Computed values

| compound | case | method | remark | result |
|---|---|---|---|---|
| otherwise bare GaP(001)(2×4) mixed-dimer surface | reaction AsH3(g) + CH3* → AsH2* + CH4(g) (exchange with a surface group; the molecule's H atom bonds to the surface group's C atom, and the rest of the molecule stays on the surface) at a surface Ga atom, H on an adjacent P, 2.36 nm² surface cell | transition-state theory on RPBE//r2SCAN+rVV10 | not checked against measurements; the barrier may be largely the molecule's release from another site | log10(rate/s⁻¹) per free site from the gas at 1 Torr, 400 °C -11.7; log10(rate/s⁻¹) per free site from the gas at 1 Torr, 550 °C -9.2; log10(rate/s⁻¹) per free site from the gas at 1 Torr, 700 °C -7.4 |
| bare WC(0001), ending in W | ordered monolayer of the amine C8H19N (R-NH2 → RNH2*, R = octyl), 4.55 molecules/nm², 1 per cell | rev-vdW-DF2 | not checked against measurements | energy change per molecule on reaction of the gas with the uncoated surface (negative if energy is released) -1.73 eV; ΔE_rxn per unit area (vs uncoated surface + gas, negative if exothermic) -7.9 eV/nm²; bare-surface work function Φ0 5.12 eV |
| amorphous In-Ga-Zn-O (In:Ga:Zn = 4:2:3) | O atom (neighbours Ga at 1.81 Å (which has 3 O), Ga at 1.84 Å (4 O), Zn at 1.98 Å (4 O); 2.88 Å from the defect) at an O vacancy holding one H (charge -1; as H on metal; the missing O was bonded to 2 In and 1 Ga; nearest metals In at 1.8 Å, In at 1.8 Å, Ga at 2.1 Å, In at 3.1 Å and Ga at 3.2 Å) | LAK on r2SCAN geometries | such values missed their lab check; a learned potential made the glass; it may ionize in a larger cell; metals trap two of the electrons, and in HSE06 such forms are almost never as stable as charge +1 | nuclear quadrupole coupling constant C_Q of ¹⁷O 4.59 MHz; asymmetry parameter η of the electric field gradient tensor 0.75 |
| monoclinic gallia | oxygen-site vacancy neighboring a substitutional calcium impurity at the gallium site, charge +2, spin 1/2, on the Ga site with 4 O at a mean 1.84 Å and the O site with 3 Ga at a mean 1.91 Å, about C1 symmetry, nucleus: O with 2 Ga at 1.90 to 2.06 Å and 1 Ca at 2.34 Å, with the most spin | r2SCAN on HSE06 geometries | in a test radical the isotropic part was over 25% off the all-electron value | a_iso(¹⁷O) -98.1 MHz; ¹⁷O dipolar hyperfine coupling T (A∥ = a_iso + 2T) -113 MHz |